CCu<sub>2</sub>Ni<sub>6</sub> [Fm-3m]
functional: r²SCAN
volume: 10.2 Å³ per atom

O<sub>6</sub>PbRuTe [P312], +2% equibiaxial strain in (0001)
functional: SOGGA
volume: 14.3 Å³ per atom

CsTe<sub>4</sub>TlY<sub>2</sub> [P-6m2]
functional: B3PW91
volume: 37.5 Å³ per atom

FLuMoO<sub>4</sub> [P-1]
functional: HSE
volume: 15.9 Å³ per atom

Al<sub>2</sub>As<sub>2</sub>InSb [Imm2]
functional: PET-MAD-S 1.6 (machine-learned potential)
volume: 26.7 Å³ per atom

LiPSr [P-6m2], -2.4% equibiaxial strain in (11-20)
functional: r²SCAN
volume: 21.6 Å³ per atom

AgCuS<sub>4</sub>Sc<sub>2</sub> [I-42m]
functional: r²SCAN
volume: 22.3 Å³ per atom

Ba<sub>2</sub>FeLuO<sub>6</sub> [Fm-3m]
functional: LC-ωPBE
remark: not the ground state
volume: 13.2 Å³ per atom

Au<sub>2</sub>SiTe<sub>3</sub> [Cmc2<sub>1</sub>]
functional: r2SCAN+D3(BJ)
volume: 30.1 Å³ per atom

HfNiRuSc [F-43m]
functional: HISS+SOC
volume: 16.1 Å³ per atom

GeHfPd [P-6m2]
functional: WC
volume: 16.6 Å³ per atom

Rb2Na2TiTe4 [C222]
functional: PET-MAD-S 1.6 (machine-learned potential)
volume: 40.5 Å³ per atom

In<sub>4</sub>P<sub>3</sub>Te [Pm-3m]
functional: r²SCAN
volume: 23.1 Å³ per atom

Hf<sub>2</sub>MoPd [P4/mmm]
functional: r²SCAN
volume: 18.1 Å³ per atom

LiLa2CuO2Se2 [P-4m2]
functional: PBEsol+D3(BJ)
volume: 17.3 Å³ per atom

GeSiTa<sub>2</sub>Ti<sub>2</sub> [P4mm]
functional: HSE
volume: 15.8 Å³ per atom